First-principles data

Calculations on an O atom (bonded to 1 In, 1 Ga and 2 Zn at 1.97 to 2.12 Å) in amorphous InGaZnO4 (defect-free, quenched sample 7) with r2SCAN with semicore states (remark: such values missed their lab check; a learned potential made the glass) yield a nuclear quadrupole coupling constant C_Q of ¹⁷O of 3.10 MHz.